Simulation summary

Within r2SCAN on HSE06 geometries, a Mo interstitial defect (Mo_i) in monoclinic HfO2 (P21/c, monoclinic) (charge -1, spin 1/2, about C1 symmetry, nucleus: Hf with 7 O at 2.12 to 2.27 Å and 1 Mo at 2.53 Å, 2.53 Å from the atom with the most spin) is found to have a net spin within the atom's Voronoi cell of -0.011 electrons.
Within PBEsol on HSE06 geometries, the Ge-Si pair (Ge_Si–Si_i) in Si (charge +1, spin 1/2, about Cs symmetry, nucleus: Si with 4 Si at 2.35 to 2.46 Å and 1 Ge at 2.43 Å, 2.42 Å from the atom with the most spin) (remark: this charge is never the stable one) is found to have a net spin within the atom's Voronoi cell of 0.033 electrons.
The As-H pair (As_Si–H_i) in 4H-SiC (4H polytype, charge +1, spin 1/2, on the quasi-cubic site of Si, about Cs symmetry, nucleus: Si with 4 C at 1.87 to 1.89 Å, 3.04 Å from the atom with the most spin, mean of 2 alike) was studied in HSE06 (remark: this charge is never the stable one), where its net spin within the atom's Voronoi cell equals 0.019 electrons, its s-orbital spin population in the atom's PAW sphere equals 0.003 electrons, its p-orbital spin population in the atom's PAW sphere equals 0.005 electrons and its d-orbital spin population in the atom's PAW sphere equals 0.004 electrons.
A Mg atom occupying a Sn lattice site (Mg_Sn) in rutile SnO2 (P42/mnm, tetragonal) (charge +1, spin 3/2, about Cs symmetry, nucleus: Sn with 6 O at 2.02 to 2.08 Å, 3.61 Å from the atom with the most spin, mean of 2 alike) was studied in r2SCAN on HSE06 geometries (remark: a lower, rearranged state exists; the ground state is unsure), where its net spin within the atom's Voronoi cell equals -0.001 electrons.
A P atom occupying an O lattice site (P_O) in MgO (charge 0, spin 1/2, about D3d symmetry, nucleus: P with 6 Mg at 2.31 Å, part of the defect and with the most spin) was studied in DD-PBE0 on HSE06 geometries, where its net spin within the atom's Voronoi cell equals 0.607 electrons.
Within HSE06, the F-vacancy pair (F_O–V_Al) in α-Al2O3 (charge -1, spin 1/2, about C1 symmetry, nucleus: F with 3 Al at 1.84 to 2.05 Å, part of the defect, 3.1 Å from the atom with the most spin) is found to have a net spin within the atom's Voronoi cell of 0.001 electrons and a p-orbital spin population in the atom's PAW sphere of 0.001 electrons.
The Si-vacancy pair (Si_Ga–V_Ga) in β-Ga2O3 (charge -1, spin 1/2, on the Ga site with 4 O at a mean 1.84 Å and the Ga site with 4 O at a mean 1.84 Å, about Cs symmetry, nucleus: Si with 6 O at 1.74 to 1.86 Å, part of the defect, 3.82 Å from the atom with the most spin) was studied in HSE06 (remark: this charge is never the stable one), where its net spin within the atom's Voronoi cell equals 0.000 electrons.
Within PBEsol on HSE06 geometries, the Zr self-interstitial (Zr_i) in monoclinic ZrO2 (P21/c, monoclinic) (charge -1, spin 1/2, about C1 symmetry, nucleus: Zr with 7 O at 2.10 to 2.36 Å and 1 Zr at 2.63 Å, 5.11 Å from the atom with the most spin) is found to have a net spin within the atom's Voronoi cell of 0.093 electrons.
Within PBEsol on HSE06 geometries, a P monovacancy (V_P) in GaP (charge -2, spin 1/2, about C2 symmetry, nucleus: P with 4 Ga at 2.35 to 2.56 Å, 2.56 Å from the atom with the most spin, mean of 2 alike) (remark: this charge is never the stable one) is found to have a net spin within the atom's Voronoi cell of 0.052 electrons.
Al on Si's site next to interstitial Cu in α-quartz SiO2 (P3221) (charge +1, spin 1/2, about C1 symmetry, nucleus: Cu with 3 O at 1.86 to 1.99 Å, part of the defect and with the most spin) was studied in PBEsol on HSE06 geometries, where its net spin within the atom's Voronoi cell equals 0.602 electrons.
Within HSE06, the P-vacancy pair (P_Ge–V_Si) in zinc-blende Si0.5Ge0.5 (F-43m, cubic) (an ordered alloy, charge -1, spin 1, about C3v symmetry, nucleus: Ge with 4 Si at 2.40 to 2.41 Å, 4.09 Å from the atom with the most spin, mean of 3 alike) (remark: the ground state is unsure) is found to have a net spin within the atom's Voronoi cell of 0.025 electrons, a s-orbital spin population in the atom's PAW sphere of 0.002 electrons, a p-orbital spin population in the atom's PAW sphere of 0.013 electrons and a d-orbital spin population in the atom's PAW sphere of 0.001 electrons.
Fe on Si's site in beta-Si3N4 (P63/m) (charge +1, spin 5/2, about Cs symmetry, nucleus: Si with 4 N at 1.72 to 1.76 Å, 3.17 Å from the atom with the most spin) was studied in DD-PBE0 on HSE06 geometries (remark: a state with opposed spins is lower; not HSE06's ground state), where its net spin within the atom's Voronoi cell equals 0.006 electrons.